A Si atom (bonded to 4 C at 1.73 to 1.95 Å; 2.8 Å from the defect's centre; 3.7 Å into the 4H-SiC from the interface at the Si face (0001) of 4H-SiC) at a Si vacancy (charge +2; 5.8 Å into the 4H-SiC from the interface at the Si face (0001) of 4H-SiC) in a stack of SiO₂/4H-SiC structure with polar interfaces was studied in r2SCAN ΔSCF on HSE06 geometries (remark: atoms' shifts narrowly missed their lab check; one small model of the interface; atoms move off their sites; the frozen core made Si's shifts 12% too large in test molecules), where its Si 2p core-level shift relative to the same atom in the defect-free structure equals 1.14 eV.